Computed values

1. NiPt6Ga2 (space group C2/m): DFT (r2SCAN) Vzz at the Ni nucleus -2.94 ×10²¹ V/m², ηQ(Ni) 0.13, Ni quadrupolar coupling magnitude 11.5 MHz, highest ν_NQR(Ni) 5.78 MHz, Vzz at the Ga nucleus 3.22 ×10²¹ V/m², ηQ(Ga) 0.75
2. PaHSeI (space group R3m): r2SCAN+rVV10 Vzz at the H nucleus -0.43 ×10²¹ V/m², ηQ(H) 0.00, H quadrupolar coupling magnitude 0.030 MHz, highest ν_NQR(H) 0.022 MHz, Vzz at the Se nucleus 3.05 ×10²¹ V/m², ηQ(Se) 0.00
3. TaI2Cl2 (space group Immm): r2SCAN+rVV10 Vzz at the Ta nucleus -16.7 ×10²¹ V/m², ηQ(Ta) 0.49, Ta quadrupolar coupling magnitude 1283 MHz, highest ν_NQR(Ta) 268 MHz, Vzz at the Cl nucleus 5.25 ×10²¹ V/m², ηQ(Cl) 0.19
4. Pd3CuGe2 (space group Ibam): DFT (r2SCAN) Vzz at the Cu nucleus -3.22 ×10²¹ V/m², ηQ(Cu) 0.05, Cu quadrupolar coupling magnitude 17.1 MHz, highest ν_NQR(Cu) 8.57 MHz, Vzz at the Ge nucleus -5.61 ×10²¹ V/m², ηQ(Ge) 0.76
5. CsLiThBr6 (space group P-31c): r2SCAN+rVV10 Vzz at the Cs nucleus -4.61 ×10²¹ V/m², ηQ(Cs) 0.00, Cs quadrupolar coupling magnitude 0.382 MHz, highest ν_NQR(Cs) 0.082 MHz, Vzz at the Li nucleus -0.012 ×10²¹ V/m², ηQ(Li) 0.00
6. Au6Zn2Ga (space group C2/m): DFT (r2SCAN) Vzz at the Zn nucleus 2.04 ×10²¹ V/m², ηQ(Zn) 0.34, Zn quadrupolar coupling magnitude 6.01 MHz, highest ν_NQR(Zn) 1.76 MHz, Vzz at the Ga nucleus 7.89 ×10²¹ V/m², ηQ(Ga) 0.34
7. CaSn4 (space group Imma): DFT (r2SCAN) Vzz at the Ca nucleus 1.03 ×10²¹ V/m², ηQ(Ca) 0.58, Ca quadrupolar coupling magnitude 1.02 MHz, highest ν_NQR(Ca) 0.210 MHz
8. MnPtCu4 (space group C2/m): DFT (r2SCAN) Vzz at the Mn nucleus -3.17 ×10²¹ V/m², ηQ(Mn) 0.04, Mn quadrupolar coupling magnitude 25.3 MHz, highest ν_NQR(Mn) 7.59 MHz
9. MgTi2In2 (space group P4/mbm): DFT (r2SCAN) Vzz at the Mg nucleus 0.15 ×10²¹ V/m², ηQ(Mg) 0.00, Mg quadrupolar coupling magnitude 0.713 MHz, highest ν_NQR(Mg) 0.214 MHz, Vzz at the Ti nucleus -4.74 ×10²¹ V/m², ηQ(Ti) 0.50
10. Cs2NaCrH6 (space group P-3m1): DFT (r2SCAN) Vzz at the Cs nucleus 8.17 ×10²¹ V/m², ηQ(Cs) 0.00, Cs quadrupolar coupling magnitude 0.678 MHz, highest ν_NQR(Cs) 0.145 MHz, Vzz at the Na nucleus -2.35 ×10²¹ V/m², ηQ(Na) 0.00
11. KLi6BiO6 (space group R-3m): DFT (r2SCAN) Vzz at the O nucleus 9.10 ×10²¹ V/m², ηQ(O) 0.17, O quadrupolar coupling magnitude 5.64 MHz, highest ν_NQR(O) 1.68 MHz
12. Co2TaAl (space group P4/mmm): DFT (r2SCAN) Vzz at the Co nucleus -2.47 ×10²¹ V/m², ηQ(Co) 0.00, Co quadrupolar coupling magnitude 25.1 MHz, highest ν_NQR(Co) 5.37 MHz, Vzz at the Ta nucleus 9.44 ×10²¹ V/m², ηQ(Ta) 0.00
13. ScNi12 (space group I4/mmm): DFT (r2SCAN) Vzz at the Sc nucleus -0.33 ×10²¹ V/m², ηQ(Sc) 0.00, Sc quadrupolar coupling magnitude 1.73 MHz, highest ν_NQR(Sc) 0.372 MHz
14. SrPtBi3 (space group Pmn21): r2SCAN+rVV10 Vzz at the Sr nucleus -4.69 ×10²¹ V/m², ηQ(Sr) 0.71, Sr quadrupolar coupling magnitude 34.6 MHz, highest ν_NQR(Sr) 5.52 MHz
15. Rh6Ge2Si (space group P-62m): DFT (r2SCAN) Vzz at the Ge nucleus 7.34 ×10²¹ V/m², ηQ(Ge) 0.00, Ge quadrupolar coupling magnitude 34.8 MHz, highest ν_NQR(Ge) 5.80 MHz, Vzz at the Si nucleus -1.17 ×10²¹ V/m², ηQ(Si) 0.00
16. ordered LaSe0.5S0.5 (space group R-3m): r2SCAN+rVV10 Vzz at the La nucleus 0.16 ×10²¹ V/m², ηQ(La) 0.00, La quadrupolar coupling magnitude 0.781 MHz, highest ν_NQR(La) 0.167 MHz, Vzz at the Se nucleus 0.05 ×10²¹ V/m², ηQ(Se) 0.00